Li2Ni3Ba (P6/mmm); LDA (VWN); calculated energy gap 0.0 eV
AlZn2 (Cmcm); HSE06; V/N 16 Å3/atom
NaCsSeF6 (P312); PBEsol; static relative permittivity 8
Al3PAs2 (I-4m2); r2SCAN (remark: without LO-TO splitting); highest optical phonon frequency at Γ 435 cm^-1
ZnCaOS (P3m1); MACE-MPA-0 (machine-learned potential); V/N 18 Å3/atom
Ca3AsBrCl2 (P4/mmm); LDA; harmonic average of the effective mass of holes over crystal directions 0.365 m_0
YNaSeTe (R3m); PBEsol; conduction-band effective mass 0.46 m_0
AuLaSrS3 (Cmcm); PBEsol; conduction-band effective mass 0.26 m_0